Computed values

Within hybrid DFT (HSE06), Sc2SeP (P63/mmc) is found to have a calculated VBM–CBM gap of 0.00 eV.